Simulation summary

Al15Co17 (space group P4/mmm) by r²SCAN -> ΔH_f -0.49 eV per atom
GeSi7C8 (space group Pmm2) by r²SCAN -> G 197 GPa, E-modulus 457 GPa
MnV (space group Pm-3m) by r²SCAN -> ρ_calc 6.68 g/cm3, signed distance to the hull of all other phases (positive above) -57 meV per atom, atomisation energy per atom 4.17 eV per atom, N(E_F) 0.62 per eV per atom
AlNaAs4 (space group Pnma), temperature: 300 by Boltzmann equation in r2SCAN+rVV10 -> r2SCAN BTE lattice thermal conductivity at 300 K, averaged over x, y and z 1.84 W/(m·K), lowest directional κ_L at 300 K (r2SCAN, phonon BTE) 0.78 W/(m·K), ratio of maximum to minimum directional lattice thermal conductivity at 300 K from the Boltzmann transport equation with the r2SCAN functional 4.97, mean relative phonon linewidth at 300 K (BTE, r2SCAN) 2.17 %, fractional contribution of intermode tunnelling to κ_ph at T = 300 K from the phonon Boltzmann equation in r2SCAN 8.30 %
VB2O4 (space group C2/c) by r²SCAN -> G 135 GPa, E-modulus 333 GPa
SnSrTe2 (space group C2/m) by r²SCAN -> ρ_calc 5.42 g/cm3, signed distance to the hull of all other phases (positive above) 42 meV per atom, atomisation energy per atom 3.51 eV per atom
CoNaGe2O6 (space group P-31m) by r²SCAN -> ρ_calc 4.55 g/cm3, signed distance to the hull of all other phases (positive above) 8 meV per atom, atomisation energy per atom 4.79 eV per atom
Bi3SbSe3 (space group P2_1/m) by r2SCAN+rVV10 -> V/N 32.0 Å³/atom
Be4SeO7 (space group F-43m), temperature: 450 by r²SCAN -> r2SCAN BTE lattice thermal conductivity along c at 450 K 27.47 W/(m·K)
Cs2Rb3KTa2O8 (space group R3) by PBE0 -> V/N 24.2 Å³/atom
MgInAlTe4 (space group I-4) by HSE06 -> computed smallest direct band-gap energy E_g,dir 2.38 eV
NbNaKOF5 (space group Pna2_1) by r²SCAN -> incompressibility 30 GPa
Gd2W3O12 (space group P213) by HSE06 (remark: the magnetic order is undecided) -> largest site-resolved magnetic moment 6.87 Bohr magnetons, magnetic polarization J 0.00 T, energy advantage of parallel spin alignment over the best alternative arrangement 0.0 meV per magnetic atom
Cu5Zn4Al (space group R-3m) by r²SCAN -> magnetic moment 0.00 μ_B/atom
Sc7As5Te2 (space group R-3m) by PBEsol -> V/N 21.0 Å³/atom
HfSn2O6 (space group P42/mnm) by r²SCAN -> computed smallest direct band-gap energy E_g,dir 3.09 eV